Calculated properties

- RhLiSeS (P3m1), carriers: holes: PBEsol, with HSE06's band energies ρ_acoustic/ρ_total for holes, to the nearest 5% 0.0 %, density of states effective mass m*d of holes from HSE06 bands 2.45 m₀
- Zn2Pd5Pr (I4/mmm): PBEsol cell volume per atom 15.8 Å3/atom